Simulation summary

| crystal | symmetry | functional | result |
|---|---|---|---|
| BCrZr | #129 | r²SCAN | main component V_zz of the EFG tensor at Zr 0.58 ×10²¹ V/m²; Zr-site field-gradient asymmetry parameter 0.00; size of the Zr NMR quadrupolar coupling C_Q 2.47 MHz; highest ν_NQR(Zr) 0.742 MHz; main component V_zz of the EFG tensor at Cr -2.15 ×10²¹ V/m²; Cr-site field-gradient asymmetry parameter 0.00 |
| O6Sr2TaY | #12 | r²SCAN | main component V_zz of the EFG tensor at Sr -5.16 ×10²¹ V/m²; Sr-site field-gradient asymmetry parameter 0.55; size of the Sr NMR quadrupolar coupling C_Q 38.1 MHz; highest ν_NQR(Sr) 6.19 MHz; main component V_zz of the EFG tensor at Y -2.95 ×10²¹ V/m²; Y-site field-gradient asymmetry parameter 0.28 |